Q: What does r2SCAN+rVV10 give for Fm-3m NaCl(100) on R-3m CuCrO2(1-102)?
A: The W_sep is 0.475 J/m^2, the minimum distance across the interface d_min is 2.35 Å and the interface dipole barrier is -0.831 eV.

Q: What does r2SCAN+rVV10 give for Cmc21 BaMgF4(010) on Pnma SrSnO3(001)?
A: The W_sep is 1.01 J/m^2, the minimum distance across the interface d_min is 2.43 Å and the interface dipole barrier is 0.148 eV.

Q: What does r2SCAN+rVV10 with HSE06 band edges give for a cubic SrF2 (110)/orthorhombic Sr2Nb2O7 (010) stack, coincidence cell 2?
A: The valence band offset ΔEv (positive if lower in Sr2Nb2O7) is -1.87 eV and the conduction band offset ΔEc (positive if lower in Sr2Nb2O7) is 3.15 eV.

Q: What does r2SCAN+rVV10 with HSE06 band edges give for P-43m Cu3NbSe4(100) on P-43m Cu3TaSe4(100)?
A: The valence band offset ΔEv (positive if lower in Cu3TaSe4) is 0.0115 eV and the conduction band offset ΔEc (positive if lower in Cu3TaSe4) is -0.235 eV.

Q: What does r2SCAN meta-GGA give for AlHoPt [Pnma]?
A: The B0 is 126 GPa.

Q: What does HSE06 + spin-orbit coupling give for In0.5Al0.5As/In0.1875Al0.8125As on In0.625Al0.375As(001)?
A: The conduction band offset ΔEc (positive if lower in In0.5Al0.5As) is 0.276 eV, the valence band offset ΔEv (positive if lower in In0.1875Al0.8125As) is 0.0553 eV, the computed band gap of In0.5Al0.5As is 1.35 eV and the computed band gap of In0.1875Al0.8125As is 1.68 eV.

Task: estimate the r2SCAN+rVV10 result for B1 LiF (100) grown on orthorhombic InGaN2 (100) [wurtzite (11-20)].
Answer: W_sep 0.501 J/m^2, minimum distance across the interface d_min 2.15 Å and interface dipole barrier -0.289 eV

Q: What does r2SCAN+rVV10 give for cubic KMgF3 (100) grown on cubic CaS (100)?
A: The W_sep is 1.06 J/m^2, the minimum distance across the interface d_min is 2.51 Å and the interface dipole barrier is -0.419 eV.

Task: estimate the r2SCAN meta-GGA result for Bi13NaSc26 [I4/mmm] (partner: MgO(001)).
Answer: adhesion energy per unit area on MgO(001) from r2SCAN DFT 1.69 J/m^2

Q: What does r2SCAN with HSE06 band edges give for TiAl on ZnS(110) (remark: this method failed a lab check: a barrier's change between two contacts on one III–V crystal; this method failed a lab check: a barrier's change between two nitrides or other such compounds on Si or Ge)?
A: The n-type Schottky barrier height is 0.725 eV and the p-type Schottky barrier height is 2.63 eV.

Task: estimate the r2SCAN+rVV10 result for monolayer GeS on ZrSiSe.
Answer: ideal work of separation (unrelaxed) 0.319 J/m^2, height of the monolayer above the substrate surface 3.16 Å, work function Φ of the contact 4.88 eV and vacuum level with the sheet relative to that without it -0.114 eV

Task: estimate the r2SCAN+rVV10 with HSE06 band edges result for a TiO2 (112) (I41/amd)/tetragonal AlInP2 (100) [zincblende (110)] stack, coincidence cell 2.
Answer: valence band offset ΔEv (positive if lower in AlInP2) -2.29 eV and conduction band offset ΔEc (positive if lower in AlInP2) -0.881 eV